DFT results

According to r2SCAN+rVV10, the reaction Zr-O-H* + TiCl4 → Zr-O-TiCl3* + HCl (next cycle's ligand exchange; following O-H* + ZrCl4 → O-ZrCl3* + HCl and then O-ZrCl3* + H2O → O-ZrCl2(OH)* + HCl and then O-ZrCl2(OH)* + H2O → O-ZrCl(OH)2* + HCl and then O-ZrCl(OH)2* + H2O → O-Zr(OH)3* + HCl; the grafted Zr is bonded to one O and one OH of the surface) on OH-terminated α-cristobalite SiO₂(101) with 4.9 OH nm⁻² as single silanols (calculated in a cell of 1.63 square nanometers) (remark: this method missed its lab check on barriers; other bonds change too) has an activation barrier (from the adsorbed state) of 1.12 eV, a transition-state energy (relative to the separated reactants) of -0.40 eV, a reverse barrier (from the adsorbed products) of 0.19 eV and an overall barrier (largest rise from any state to a later one, desorption included) of 1.22 eV.